First-principles data

Y2Au5Zn5 [Pmmm] by r2SCAN → interband ε2 (0.5 eV) 117, interband ε2 (0.75 eV) 65, interband ε2 (1 eV) 33, interband ε2 (1.25 eV) 20, interband ε2 (1.5 eV) 14, interband ε2 (2 eV) 8.8
Sc3NbRh4 [P4/mmm] by r2SCAN → interband ε2 (3 eV) 10, interband ε2 (5 eV) 14
BaMg4Ge2Si [P4/mmm] by r2SCAN → interband ε2 (0.5 eV) 1.8, interband ε2 (0.75 eV) 1.8, interband ε2 (1 eV) 2.1, interband ε2 (1.25 eV) 6.0, interband ε2 (1.5 eV) 11, interband ε2 (2 eV) 17
MnFeAlSi [Pmmm] by r2SCAN → interband ε2 (0.5 eV) 54, interband ε2 (0.75 eV) 34, interband ε2 (1 eV) 29, interband ε2 (1.25 eV) 26, interband ε2 (1.5 eV) 24, interband ε2 (2 eV) 21
Ta6NbPd [Cmmm] by r2SCAN → interband ε2 (0.5 eV) 133, interband ε2 (0.75 eV) 90, interband ε2 (1 eV) 67, interband ε2 (1.25 eV) 51, interband ε2 (1.5 eV) 36, interband ε2 (2 eV) 23
PaTcH5 [Immm] by r2SCAN → interband ε2 (0.5 eV) 20, interband ε2 (0.75 eV) 22, interband ε2 (1 eV) 17, interband ε2 (1.25 eV) 12, interband ε2 (1.5 eV) 10, interband ε2 (2 eV) 16
Y2PI2 [P-3m1] by r²SCAN+rVV10 → interband ε2 (0.5 eV) 0.00, interband ε2 (0.75 eV) 0.12, interband ε2 (1 eV) 0.79, interband ε2 (1.25 eV) 0.80, interband ε2 (1.5 eV) 0.52, interband ε2 (2 eV) 0.34
Ag6Au5Sn [Immm] by r2SCAN → interband ε2 (0.5 eV) 116, interband ε2 (0.75 eV) 48, interband ε2 (1 eV) 26, interband ε2 (1.25 eV) 19, interband ε2 (1.5 eV) 15, interband ε2 (2 eV) 7.8